Computed values

Task: estimate the r²SCAN result for the (21-3) HfGa5ZnN7 surface (P1).
Answer: surface energy 1.83 J/m2

Q: What does r2SCAN+rVV10 give for AlNaCs2As2 (Ibam)?
A: The formation energy is -0.75 eV/atom.

Task: estimate the PET-MAD, on structures that it relaxed and DFT didn't result for the (001) surface of In5Bi3O (I4/mcm) (remark: on the In side of (001), O next to In, H to O).
Answer: barrier to splitting adsorbed H2O by a learned potential, which relaxed the structures 0.01 eV and energy of H2O's fragments side by side by a learned potential, which relaxed the structures -0.35 eV

Task: estimate the r²SCAN result for the (102) ReW4B2P surface (I4/mcm).
Answer: work function 4.64 eV

Q: What does r2SCAN+U give for MnPbTeO6 (P312)?
A: The largest atomic moment is 2.63 μB, the magnetisation is 0.00 T and the lead of parallel spins over the best other order is -4 meV per magnetic atom.

Task: estimate the RPBE result for the (112) Be2Ni5Ta surface (P4/mmm).
Answer: adsorption energy of H by RPBE -0.53 eV, adsorption energy of N by RPBE -0.58 eV and adsorption energy of H less that of N by RPBE 0.05 eV

Task: estimate the r2SCAN+rVV10 result for the (103) AuCs2H2 surface (I4/mmm).
Answer: surface energy 0.24 J/m2

Q: What does r²SCAN give for Y12Gd4O23 (P1)?
A: The shear modulus is 61 GPa and the Young's modulus is 161 GPa.

Q: What does r2SCAN+rVV10 give for AgY2RbSe4 (Cmcm)?
A: The volume is 27.1 Å³/atom.

Q: What does HSE06 give for InTlS2 (R-3m)?
A: The theoretical band gap is 1.31 eV.
As measured, InTlS2 (C2/c) has a band gap of 2.2 eV (indirect).

Task: estimate the r²SCAN result for the (110) surface of Ni7Pt (Fm-3m).
Answer: surface energy 2.37 J/m2

Q: What does HSE06 give for RhAsSe (Pca21)?
A: The theoretical band gap is 1.24 eV.